potassium lithium chromium fluoride (K2LiCrF6) (Fm-3m, cubic) / r2SCAN+U / mass per unit volume 3.33 g/cm³ / energy relative to competing phases -37 meV/atom
Pd3Tl3Bi4 intermetallic (I-43d, cubic) / r2SCAN+rVV10 / mass per unit volume 11.73 g/cm³ / cohesive energy (E_coh) 3.13 eV per atom / D(E_F) 0.391 per eV per atom
orthorhombic antiperovskite Ba3SiO / r2SCAN+rVV10 / mass per unit volume 4.99 g/cm³ / energy relative to competing phases -32 meV/atom / cohesive energy (E_coh) 4.32 eV per atom
Ba5Sn4O13 (I4/mmm) / r²SCAN / mass per unit volume 6.97 g/cm³ / energy relative to competing phases 0 meV/atom / cohesive energy (E_coh) 5.25 eV per atom